First-principles data

With the RPA on formation and cohesion (on r2SCAN's orbitals), we obtain for Li1 Pt7 (#225) a RPA cohesive energy of 5.30 eV atom⁻¹ and a random-phase-approximation (RPA) formation energy of -0.24 eV atom⁻¹.